Simulation summary

RPBE ΔSCF on r2SCAN+rVV10 geometries run on Ru(0001)-(1×1)-H with H in all fcc hollows, surface Ru atom (bonded to 2 H and 9 Ru; 0.1 Å below the adsorbate-free surface's top heavy atom) beside reacted NH (turned into NH2 (with H from the slab, on Ru)), adsorbed at an areal density of 0.99/nm² (remark: other products may be lower) finished: Ru 3d5/2 BE (vs. E_F, one-point calibration to experiment) = 279.73 eV, ruthenium 3d5/2 core-electron binding energy shift (ΔCEBE) from the same level in the substrate = -0.27 eV